| Formula | Method | Remark | Ideal work of separation [J/m2] |
|---|---|---|---|
| film of P63/mmc Pt2B(0001) on Fm-3m MgS(100) | r2SCAN+rVV10 | this method failed a lab check: work of separation | 1.37 |